{"formula": "Ba₃Se₇Th", "sg": "Imm2", "xc": "DFT-PBEsol", "formation energy [eV per atom]": -1.66}
{"formula": "L21 AlNi₂Ta", "xc": "OFR2", "formation energy [eV per atom]": -0.46}
{"formula": "AlB2-type B₂Sc", "sg": "P6/mmm", "xc": "AM05", "formation energy [eV per atom]": -0.88, "measured": "formation enthalpy -307 kJ/mol (AlB2 type, solution calorimetry)"}
{"formula": "InBr3", "sg": "C2/m", "xc": "PBE+D3", "formation energy [eV per atom]": -0.83, "measured": "formation enthalpy -428.9 kJ/mol, or -1.111 eV/atom (298 K)"}